Calculated properties

At the r2SCAN+rVV10 level, Ru_6 on clean TiC(100) (putative global minimum, unreacted with the surface) (remark: this method missed its lab check; rests on an intact structure that is metastable against reacting with the surface) shows a binding energy relative to separate adsorbed clusters of 3 and 3 atoms (positive if bound) of 3.71 eV.
At the transition-state theory on optB88-vdW//r2SCAN+rVV10 level, the reaction Ru(tmm)(CO)3 → Ru(tmm)(CO)2* + CO* (Ru(tmm)(CO)3 = tricarbonyl(trimethylenemethane)ruthenium) at a full inhibitor layer of bis(dimethylamino)dimethylsilane (bound by SiMe2(NMe2)2 → SiC6H17N2* + ½ H2; 2.0 per nm²), less one molecule per cell, on bare Mo(110) (1.54 nm² cell, gas at 10 Pa) (remark: not checked against measurements; an unconfirmed saddle; the inhibitors move aside, over an unknown barrier; with estimated vibrations) shows an Arrhenius activation energy referenced to the adsorbed state at 250 °C of 0.35 eV, a log10 of the rate constant from the adsorbed state in s⁻¹ at 250 °C of 9.7, a log10 of the reverse rate constant in s⁻¹ at 250 °C of 12.9 and a log10 of the gross forward rate per site in s⁻¹ at 250 °C, not corrected for the reverse reaction of 4.2.
At the r2SCAN+rVV10 level, the reaction SiH4(g) → SiH3* + H* (dissociative adsorption) at neighbouring atoms of two dimers in one row (bare Si and bare Si) on otherwise hydrogen-terminated Si(001) 2x1 surface (lateral cell area of 2.36 nm²) (remark: the saddle may be that of another motion) shows a zero-point vibrational energy (ZPVE) correction to the barrier height, measured from the adsorbed state of -0.03 eV and a ZPE(TS) − ZPE(separated reactants) of 0.00 eV.
According to r2SCAN+rVV10//rev-vdW-DF2, the fragmentation of Ir(111)-bound BN(C(CH3)(NCH3))(CH3) into adsorbed atomic boron and adsorbed N,N'-dimethylacetamidinate (Me-amd) (Me-amd: N,N'-dimethylacetamidinate) (remark: the same calculation in rev-vdW-DF2 missed its lab check) has a transition-state energy relative to the adsorbed reactant of 1.37 eV.
At the r2SCAN+rVV10 level, a surface Rh atom (bonded to 9 Rh, and to S of the adsorbate; 0.1 Å above the adsorbate-free surface's top heavy atom) beside reacted H2S (split into S (on Rh) and 2 × H (on Rh)) on bare Rh(111) (coverage 1.01 per nm²) (remark: other products may be lower) shows a shortest Rh-Rh bond distance of 2.63 Å, a longest Rh-Rh bond distance of 2.75 Å and a r(Rh_surf–S_ads) of 2.22 Å.
At the r2SCAN level, Rh_Zr in baddeleyite (ZrO2) (M_tot = 0 μ_B at q = -1, M_tot = 1 μ_B at q = -2) (remark: one charge is never the lowest (negative U); this method missed its lab check) shows an ε(-/2-) − E_v of 3.37 eV and an E_c − ε(-/2-) of 0.78 eV.
At the r2SCAN level, an O atom (bonded to 2 In and 1 Zn; to 3 In without the defect; 2.83 Å from the defect) at an O vacancy holding two H (charge 0; as two H on metals; the missing O was bonded to 4 In; nearest metals In at 1.9 Å, In at 2.4 Å, In at 2.6 Å, In at 3.5 Å and In at 3.6 Å) in non-crystalline In–Ga–Zn oxide with [In]:[Ga]:[Zn] = 2:1:1 (remark: not checked against measurements; a learned potential made the glass; includes a lasting rearrangement of the glass; with the core hole its sign may differ) shows an O 1s binding energy shift in the initial-state approximation, relative to the O mean in the pristine film of -0.07 eV and an initial-state ΔBE(O 1s) vs. the same atom without the defect of 0.27 eV.
According to HSE06, C_O in sapphire (Al2O3) (charge +1, spin 1/2, about C1 symmetry, nucleus: C with 1 O at 1.56 Å and 3 Al at 1.94 to 2.06 Å, part of the defect and with the most spin) (remark: this charge is never the stable one) has an isotropic ¹³C hyperfine coupling constant of 57.9 MHz, a dipolar part of the ¹³C hyperfine interaction, (A∥ − A_iso)/2 of 69.9 MHz, a Voronoi spin population of the atom of 0.680 electrons, a l = 0 projected spin population in the atom's PAW sphere of 0.021 electrons and a site-projected net spin of p character (PAW sphere) of 0.374 electrons.
At the r2SCAN with semicore states level, an O atom (bonded to 4 Zn at 1.86 to 2.05 Å) in amorphous oxide of In and Zn in the atomic ratio 1:5 (non-defective cell, melt-quench realization 2) (remark: such values missed their lab check; a learned potential made the glass) shows a NQCC C_Q for ¹⁷O of -2.72 MHz.
According to HISS, an O vacancy near the interface of GeO2 on Ge(001) (4.9 Å into the amorphous GeO2 from interface 2, at a site bonded to 2 Ge) (remark: one site in one model; one charge is only metastable; not converged with the cell's size; the same calculation in HSE06 missed its lab check) has an ε(+2/+1) − E_VBM, Ge of -0.04 eV.
At the a collision-limit estimate on PBE0-D3(BJ) level, the gas-phase reaction SbCl2(OiPr) → SbCl2 + OiPr (remark: not checked against measurements) shows an upper limit of log10 k∞ (k∞ in s⁻¹) at 200 °C of -13.1, an upper limit of log10 k∞ (k∞ in s⁻¹) at 300 °C of -7.3 and an upper limit of log10 k∞ (k∞ in s⁻¹) at 400 °C of -3.3.
At the HSE06 level, the H_i–O_i pair in low quartz (SiO2) (charge 0, spin 1/2, about C1 symmetry, nucleus: H with 1 O at 0.98 Å, part of the defect, 0.98 Å from the atom with the most spin) shows an isotropic ¹H HFCC a_iso of -50.8 MHz, a ¹H anisotropic hyperfine constant b (A∥ = a + 2b) of 35.7 MHz, a Voronoi spin population of the atom of 0.015 electrons, a l = 0 projected spin population in the atom's PAW sphere of -0.012 electrons and a site-projected net spin of p character (PAW sphere) of 0.006 electrons.
According to scalar-relativistic ωB97M-V, a single gas-phase pair of neutral Na and Hg atoms (lowest-energy state found, with respect to the isolated atoms) (remark: not checked against measurements) has an interatomic potential at 0.6 Å of 744.6 eV, an interatomic potential at 0.7 Å of 440.3 eV, an interatomic potential at 0.8 Å of 273.1 eV, an interatomic potential at 0.9 Å of 175.4 eV, an interatomic potential at 1 Å of 114.8 eV and an interatomic potential at 1.1 Å of 75.84 eV.
According to CCSD(T)//ωB97X-D3(BJ), the NbCl + F⁺ + 2e⁻ channel in the electron ionization of gas-phase NbFCl (remark: not checked against measurements) has a thermochemical threshold at 0 K of 23.90 eV.
At the r2SCAN-D4//ωB97X-D3(BJ) level, the gas-phase dissociative ionization e⁻ + Ta(vinyl)Cl4 → TaCl4 + C2H3⁺ + 2 e⁻ (remark: not checked against measurements) shows a thermochemical threshold at 0 K of 11.40 eV.
According to HSE06 on r2SCAN geometries, an O atom (bonded to 4 Zn; 3.33 Å from the defect) at an O vacancy holding one H (charge -1; as H on metal; the missing O was bonded to 1 In and 3 Zn; nearest metals Zn at 1.5 Å, Zn at 1.7 Å, Zn at 1.8 Å, Zn at 2.6 Å and Zn at 2.9 Å) in amorphous oxide of In and Zn in the atomic ratio 1:3 (remark: such values missed their lab check; a learned potential made the glass; metals trap two of the electrons, and in HSE06 such forms are almost never as stable as charge +1) has a NQCC C_Q for ¹⁷O of -1.83 MHz.
At the HSE06 level, (Zn, Ti)-codoped w-Al0.67Sc0.33N with Zn on 8.33% and Ti on 8.33% of cation sites (σ = 0, single SQS configuration, Al24Sc16Ti4Zn4N48) (remark: the same calculation in r2SCAN+rVV10 missed its lab check) shows an ε_xx^∞ (x ⊥ c) of 5.13 and an electronic dielectric constant along [0001] of 5.46.
At the binary-encounter-Bethe (BEB) theory on Hartree-Fock orbitals with an ωB97M-V threshold level, gaseous iPrCp (name: isopropylcyclopentadienyl radical) (remark: not checked against measurements; its ionization threshold is unsure) shows an ionization rate constant K_iz for Maxwellian electrons at T_e = 2 eV of 6.3e-16 m³/s, an ionization rate constant K_iz for Maxwellian electrons at T_e = 3 eV of 4.2e-15 m³/s, an ionization rate constant K_iz for Maxwellian electrons at T_e = 5 eV of 2.5e-14 m³/s and an ionization rate constant K_iz for Maxwellian electrons at T_e = 10 eV of 1.2e-13 m³/s.
According to ωB97X-D3(BJ), the transition state of the gas-phase oxygen transfer Pt(CH3)2(cod) + N2O → PtO(CH3)2(cod) + N2 (singlet path; cod: 1,5-cyclooctadiene) has a modulus of the imaginary frequency ω‡ of 669 cm^-1 and a Hirshfeld fragment charge (first reactant) of 0.21 e.
At the PBE0-D3(BJ)//ωB97X-D3(BJ) level, gaseous Mo(CO)2(PH3) (name: dicarbonyl(phosphine)molybdenum) (remark: not checked against measurements) shows an IP_vert of 7.36 eV, a vertical electron affinity (VEA) of 0.92 eV, an adiabatic electron affinity of 0.99 eV and an anion vertical detachment energy of 1.01 eV.
At the PBE0-D3(BJ) level, gaseous [MgBr2]2 shows a closest Mg-Br separation between the central atom and its ligands of 2.323 Å, a maximum Mg-Br distance between the central atom and its ligands of 2.501 Å, a q_IAO of the central Mg of 1.50 e, a QTAIM charge on the central Mg of 1.68 e and an internuclear distance between the central atoms of 3.341 Å.
According to scalar-relativistic MP2, an isolated pair of neutral Ar and Cd atoms (lowest electronic state found, relative to the separate atoms) (remark: not checked against measurements) has an interatomic potential at 2.4 Å of 1.108 eV, an interatomic potential at 2.6 Å of 0.601 eV, an interatomic potential at 2.8 Å of 0.315 eV, an interatomic potential at 3 Å of 0.152 eV, an interatomic potential at 3.25 Å of 0.047 eV and an interatomic potential at 3.5 Å of 0.000 eV.
According to optB88-vdW//rev-vdW-DF2, dissociation of adsorbed SiFI3 into SiI3* and F* on Si-terminated NiSi2(111) (remark: not checked against measurements) has a surface reaction energy ΔE, each adsorbate in its own cell of -1.07 eV.
According to ωB97X-D3(BJ), the pre-reactive complex for MoCl5 + Si(OOH)(OSiH3)3 → Mo(OOSi(OSiH3)3)Cl4 + HCl (gas phase) (doublet; second reactant: a molecular model of a hydroperoxide; surface modeled: silica) has a S_rel (298 K, 1 bar, separated reactants as zero) of -218.4 J/(mol K), a molybdenum–oxygen interatomic distance for the additional bond joining the reactants of 2.26 Å, an order of the additional molybdenum-oxygen bond between the two reacting species from Mayer analysis of 0.24, a Hirshfeld fragment charge (first reactant) of -0.01 e and a sum of atomic spin populations over the first reactant of 0.98.